Calculated properties

According to LAK on r²SCAN geometries, an O atom (bonded to 2 In and 1 Ga; 3.24 Å from the defect) at interstitial H (charge +1; as a hydroxyl; nearest metals In at 2.5 Å, Zn at 2.6 Å, In at 2.6 Å, Zn at 2.7 Å and Ga at 2.9 Å) in amorphous InGaZnO₄ with a low mass density of 5.53 g cm⁻³ (remark: such values missed their lab check; a learned potential made the glass; includes a lasting rearrangement of the glass) has an electric quadrupole coupling constant C_Q of the O-17 nucleus of 4.30 MHz.